First-principles data

Within LAK on r2SCAN geometries, an H atom (neighbours In at 1.77 Å (which has 5 O); nearest O at 2.49 and 2.65 Å) at interstitial H (charge -1; as H on metal; nearest metals In at 1.8 Å, Ga at 2.5 Å, Ga at 2.8 Å, Ga at 2.9 Å and Ga at 3.0 Å) in amorphous In-Ga oxide (In:Ga = 2:1) (remark: such values missed their lab check, which had only other elements; a learned potential made the glass; usually not the lowest form at this charge; includes a lasting rearrangement of the glass) is found to have a quadrupolar coupling C_Q(²H) of 0.057 MHz and a η (EFG) of 0.11.

An H atom (neighbours Ga at 1.61 Å (which has 3 O), Zn at 1.82 Å (3 O); nearest O at 2.80 and 2.80 Å) at an O vacancy holding two H (charge 0; as two H on metals; the missing O was bonded to 1 Ga and 2 Zn; nearest metals Ga at 1.8 Å, Zn at 2.0 Å, Zn at 2.1 Å, Zn at 2.8 Å and Zn at 3.7 Å) in amorphous gallium zinc oxide with an atomic Ga:Zn ratio of 1:1 was studied in DFT (r2SCAN) (remark: such values missed their lab check, which had only other elements; a learned potential made the glass), where its quadrupolar coupling C_Q(²H) equals 0.080 MHz and its η (EFG) equals 0.20.

An H atom (neighbours Ga at 1.60 Å (which has 3 O), Zn at 1.99 Å (4 O); nearest O at 2.63 and 2.73 Å) at an O vacancy holding one H (charge +1; as H on metal; the missing O was bonded to 2 Ga and 1 Zn; nearest metals Ga at 1.7 Å, Zn at 2.2 Å, Ga at 2.9 Å, Ga at 3.0 Å and Zn at 3.3 Å) in amorphous multicomponent oxide with In, Ga and Zn cations in a mole ratio of 1:2:1 was studied in LAK on r2SCAN geometries (remark: such values missed their lab check, which had only other elements; a learned potential made the glass; includes a lasting rearrangement of the glass), where its quadrupolar coupling C_Q(²H) equals 0.078 MHz and its η (EFG) equals 0.09.

Within DFT (r2SCAN), an H atom (neighbours Zn at 1.60 Å (which has 3 O), Ga at 1.77 Å (4 O); nearest O at 2.37 and 2.58 Å) at interstitial H (charge -1; as H on metal; nearest metals Zn at 1.6 Å, Ga at 1.8 Å, In at 2.8 Å, In at 3.1 Å and In at 3.3 Å) in amorphous In-Ga-Zn oxide (In:Ga:Zn = 2:1:2) (remark: such values missed their lab check, which had only other elements; a learned potential made the glass; usually not the lowest form at this charge) is found to have a quadrupolar coupling C_Q(²H) of 0.064 MHz and a η (EFG) of 0.41.

An H atom (of a hydroxyl; nearest O at 0.973 and 2.08 Å; its O has Ga at 1.83 Å (which has 4 O), Ga at 2.06 Å (5 O)) at interstitial H (charge +1; as a hydroxyl; nearest metals Ga at 2.4 Å, Zn at 2.6 Å, Ga at 2.6 Å, Zn at 3.1 Å and Ga at 3.1 Å) in amorphous gallium zinc oxide with an atomic Ga:Zn ratio of 5:1 was studied in HSE06 on r2SCAN geometries (remark: such values missed their lab check, which had only other elements; a learned potential made the glass; includes a lasting rearrangement of the glass), where its quadrupolar coupling C_Q(²H) equals 0.273 MHz and its η (EFG) equals 0.10.

An H atom (neighbours Ga at 1.70 Å (which has 4 O), In at 2.16 Å (5 O); nearest O at 2.48 and 2.48 Å) at interstitial H (charge -1; as H on metal; nearest metals Ga at 1.7 Å, In at 2.2 Å, Ga at 2.8 Å, Zn at 2.9 Å and In at 3.0 Å) in amorphous multicomponent oxide with In, Ga and Zn cations in a mole ratio of 2:3:1 was studied in LAK on r2SCAN geometries (remark: such values missed their lab check, which had only other elements; a learned potential made the glass; usually not the lowest form at this charge; includes a lasting rearrangement of the glass), where its quadrupolar coupling C_Q(²H) equals 0.066 MHz and its η (EFG) equals 0.08.

An H atom (neighbours Zn at 1.68 Å (which has 3 O), In at 1.96 Å (4 O); nearest O at 2.87 and 2.93 Å) at an O vacancy holding one H (charge +1; as H on metal; the missing O was bonded to 2 In and 2 Zn; nearest metals Zn at 1.9 Å, In at 2.3 Å, Zn at 2.6 Å, In at 2.7 Å and Zn at 3.1 Å) in amorphous indium zinc oxide with an atomic In:Zn ratio of 1:2 was studied in LAK on r2SCAN geometries (remark: such values missed their lab check, which had only other elements; a learned potential made the glass), where its quadrupolar coupling C_Q(²H) equals 0.041 MHz and its η (EFG) equals 0.79.

Within LAK on r2SCAN geometries, an H atom (of a hydroxyl; nearest O at 0.991 and 1.72 Å; its O has In at 2.10 Å (which has 6 O), In at 2.11 Å (5 O), In at 2.25 Å (6 O)) at interstitial H (charge +1; as a hydroxyl; nearest metals In at 2.3 Å, In at 2.6 Å, In at 2.7 Å, In at 2.9 Å and In at 3.3 Å) in amorphous multicomponent oxide with In, Ga and Zn cations in a mole ratio of 3:1:1 (remark: such values missed their lab check, which had only other elements; a learned potential made the glass; includes a lasting rearrangement of the glass) is found to have a quadrupolar coupling C_Q(²H) of 0.214 MHz and a η (EFG) of 0.08.

An H atom (of a hydroxyl; nearest O at 0.980 and 1.92 Å; its O has In at 2.23 Å (which has 5 O), In at 2.31 Å (5 O), In at 2.38 Å (5 O)) at interstitial H (charge +1; as a hydroxyl; nearest metals In at 2.6 Å, In at 2.7 Å, In at 2.8 Å, In at 2.9 Å and In at 2.9 Å) in a-In2O3 was studied in LAK on r2SCAN geometries (remark: such values missed their lab check, which had only other elements; a learned potential made the glass), where its quadrupolar coupling C_Q(²H) equals 0.246 MHz and its η (EFG) equals 0.08.

An H atom (of a hydroxyl; nearest O at 0.982 and 1.76 Å; its O has Ga at 1.86 Å (which has 5 O), In at 2.26 Å (6 O)) at interstitial H (charge +1; as a hydroxyl; nearest metals Ga at 2.3 Å, Ga at 2.5 Å, Ga at 2.7 Å, In at 2.9 Å and In at 3.1 Å) in amorphous indium gallium oxide with an atomic In:Ga ratio of 1:5 was studied in HSE06 on r2SCAN geometries (remark: such values missed their lab check, which had only other elements; a learned potential made the glass), where its quadrupolar coupling C_Q(²H) equals 0.239 MHz and its η (EFG) equals 0.03.

An H atom (of a hydroxyl; nearest O at 0.974 and 1.82 Å; its O has Zn at 1.95 Å (which has 4 O), Zn at 2.02 Å (4 O), Zn at 2.30 Å (5 O)) at interstitial H (charge -1; as a hydroxyl; nearest metals Zn at 2.6 Å, Zn at 2.6 Å, Zn at 2.6 Å, Ga at 2.7 Å and Zn at 2.7 Å) in amorphous multicomponent oxide with In, Ga and Zn cations in a mole ratio of 1:3:6 was studied in HSE06 on r2SCAN geometries (remark: such values missed their lab check, which had only other elements; a learned potential made the glass; metals trap two of the electrons, and in HSE06 such forms are almost never as stable as charge +1; includes a lasting rearrangement of the glass), where its quadrupolar coupling C_Q(²H) equals 0.260 MHz and its η (EFG) equals 0.06.

Within HSE06 on r2SCAN geometries, an H atom (neighbours Ga at 1.71 Å (which has 4 O), In at 1.97 Å (5 O); nearest O at 2.44 and 2.53 Å) at an O vacancy holding one H (charge +1; as H on metal; the missing O was bonded to 3 In and 1 Ga; nearest metals Ga at 1.9 Å, In at 2.2 Å, In at 2.3 Å, In at 2.7 Å and Zn at 3.0 Å) in amorphous multicomponent oxide with In, Ga and Zn cations in a mole ratio of 3:1:2 (remark: such values missed their lab check, which had only other elements; a learned potential made the glass; the sign means little, as η is near 1) is found to have a quadrupolar coupling C_Q(²H) of -0.040 MHz and a η (EFG) of 0.96.

An H atom (of a hydroxyl; nearest O at 0.990 and 1.70 Å; its O has Zn at 2.13 Å (which has 4 O), In at 2.24 Å (6 O), In at 2.40 Å (5 O)) at interstitial H (charge +1; as a hydroxyl; nearest metals Zn at 2.2 Å, In at 2.6 Å, In at 2.7 Å, In at 2.7 Å and In at 2.9 Å) in amorphous In-Zn oxide (In:Zn = 1:1) was studied in LAK on r2SCAN geometries (remark: such values missed their lab check, which had only other elements; a learned potential made the glass), where its quadrupolar coupling C_Q(²H) equals 0.214 MHz and its η (EFG) equals 0.07.